{"compound": "IrNi5", "space_group": "Cmmm", "system": "-1.5% biaxial strain in the (010) plane", "method": "r2SCAN+rVV10", "calculated electronic band gap [eV]": 0.00}
{"compound": "Ge2BiSbTe5", "space_group": "Cm, #8", "method": "HSE06 hybrid DFT", "enthalpy of formation [eV/atom]": -0.08}
{"compound": "WPtHg", "space_group": "P4/nmm, #129", "method": "vdW-DF3-opt1", "enthalpy of formation [eV/atom]": -0.05}
{"compound": "PbF3", "space_group": "Fm-3m, #225", "method": "GGA-PBEsol", "remark": "without LO-TO splitting", "maximum zone-center phonon frequency (no LO-TO splitting) [cm-1]": 474}
{"compound": "In4N2PAs", "space_group": "I-4, #82", "system": "+3% biaxial strain in the (001) plane", "method": "GGA-PBEsol", "remark": "without LO-TO splitting", "maximum zone-center phonon frequency (no LO-TO splitting) [cm-1]": 481}
{"compound": "VRh", "space_group": "Cmmm", "method": "r2SCAN meta-GGA", "d_max from V to its first coordination shell [Å]": 2.788}
{"compound": "LuAs2P", "space_group": "Pm", "system": "on the lattice of LaAs2P", "method": "r2SCAN meta-GGA", "average nearest-neighbor distance ⟨dNN⟩ [Å]": 2.542, "avg. NN distance at the Lu site (9 neighbors) [Å]": 3.152}
{"compound": "Sc2SiTe", "space_group": "R-3m", "method": "PET-OMat-S (machine-learned potential)", "V/N [A^3/atom]": 23.1}
{"compound": "Hf5TiS6", "space_group": "P-62m, #189", "method": "GGA-PBEsol", "aggregate compressional wave velocity VP [km s⁻¹]": 5.572, "aggregate shear-wave velocity VS [km s⁻¹]": 3.262, "Debye temperature from elastic constants [K]": 424.7}
{"compound": "Rb2AuCl", "space_group": "Fm-3m", "method": "EV93", "direction-averaged optical dielectric constant": 3.189, "long-wavelength index of refraction (isotropic average)": 1.786, "double refraction (ne − no)": 0.000}
{"compound": "LuZrTi2P2", "space_group": "I4mm, #107", "system": "+1.5% biaxial strain in the (001) plane, other dimensions held", "method": "r2SCAN meta-GGA", "lowest ω_opt(Γ) (< 0 if imaginary) [cm-1]": 122.5}
{"compound": "Hf2TiC3", "space_group": "I4/mmm, #139", "method": "DFT-LDA", "remark": "doubtful: it includes the strain energy of another functional's geometry", "enthalpy of formation [eV/atom]": -0.97}